Calculated properties

Q: What does DFT-PBEsol give for a sheet of ZrSSe (remark: doubtful)?
A: The VBM depth below vacuum is 5.8 eV.

Task: estimate the DFT-HSE06 result for an atomically thin sheet of WMoS4.
Answer: VBM depth below vacuum 6.2 eV

Task: estimate the DFT-r2SCAN result for an atomically thin sheet of HfZrS2Se2 (biaxially strained in plane by +2%).
Answer: VBM depth below vacuum 6.3 eV

Q: What does DFT-PBE give for an atomically thin sheet of Sn2GeMgO4 (remark: doubtful)?
A: The VBM depth below vacuum is 4.6 eV.